First-principles data

Within PBEsol + Landauer transport, H at the [1-10]-tilt Σ3 (111) symmetric grain boundary in bcc W (interstitial, 5.75 solute atoms/nm²) (remark: the same calculation in r2SCAN missed its lab check on pure metals' clean boundaries; may not be converged) is found to have a specific resistance added to the clean boundary's of 0.020 fΩ m², a specific resistance of 1.43 fΩ m², a mean electron reflection probability of 57.1 % and a Landauer conductance per area of 0.3991 ×10¹⁵ S/m².
Within B3LYP-D4/C-PCM, the 2nd intermediate of F⁻ cleaving the Si–N bond of SiF3–NHSiH3 (cluster model, silicon nitride) in aqueous solution (4 further explicit waters, etchant at 1 mol/L, associative path; at this point: adduct) is found to have a Si-N distance (bond to the leaving group) of 1.817 Å, a Si-O distance (new bond) of 1.939 Å and an angle between the new bond and the bond to the leaving group of 90 degrees.